DFT results

## Mo3Si [Pm-3n], bound Ar–vacancy pair, with the vacancy on the Mo site,, Ar coordination: 10 Mo + 4 Si
RPBE on rescaled r2SCAN geometries results
remark: not checked against measurements; the small cell strains the interstitial, raising its energy
binding energy Eb between the vacancy and the Ar interstitial (zero-point vibrations omitted, positive if binding is favourable): 6.60 eV
trapping energy of interstitial argon at the vacancy (positive if trapping is favourable, including r2SCAN zero-point energy): 6.62 eV

## RuSi [Pm-3m], bound Ar–vacancy pair, with the vacancy on the Si site,, Ar coordination: 8 Ru + 6 Si
r2SCAN+rVV10 on rescaled r2SCAN geometries results
remark: not checked against measurements; the small cell strains the interstitial, raising its energy
binding energy Eb between the vacancy and the Ar interstitial (zero-point vibrations omitted, positive if binding is favourable): 6.54 eV
trapping energy of interstitial argon at the vacancy (positive if trapping is favourable, including r2SCAN zero-point energy): 6.54 eV